Calculated properties

According to rigid-ion Morse (force field), TiSiO4 (Pmc21) has a bulk modulus K of 24 GPa.
According to PBE, ZrTiSi2 (Pmm2) (at 10 GPa) has a ΔV/V_0 of -7.308 %.
At the PBEsol level, chalcopyrite CuAlSe2 (biaxially strained by -1.5% in the (001) plane) shows a lowest zone-center optical phonon frequency (negative if imaginary) of 62.13 cm⁻¹.
According to PBE, ordered Hg0.5Zn0.5S0.5Te0.5 (R3m) has a Hill shear modulus of 19.10 GPa, a modulus of elasticity (Hill average) of 50.45 GPa, a C11 of 76.65 GPa, a C12 of 32.99 GPa, a C13 of 29.11 GPa and a C33 of 86.85 GPa.
At the HSE06 level, ordered Ge0.5Si0.5O2 (P-6m2) (using the HfSiO4 cell parameters) shows a computed electronic band gap of 3.24 eV.
According to PBE, a two-dimensional crystal of WS2 (uniaxial strain of +1.5% parallel to the shortest primitive vector) has a work function Φ of 5.70 eV.
According to rigid-ion Morse (force field), MgZn2O3 (P3m1) (+1.5% biaxial strain in the (0001) plane) has a mean atomic volume of 11.8 Å³ per atom.
At the MACE-MPA-0 (machine-learned potential) level, rock-salt CdTe shows a Hill shear modulus of 18.98 GPa, a modulus of elasticity (Hill average) of 49.82 GPa, a C11 of 75.07 GPa, a C12 of 28.78 GPa, a C44 of 16.63 GPa and a ν (Hill average) of 0.312. When CdTe (F-43m) is measured, the shear modulus is 14 GPa (polycrystal, 298 K) and the Young's modulus is 38.1 GPa (literature aggregate value). When CdTe (zincblende, F-43m) is measured, the Poisson's ratio is 0.41.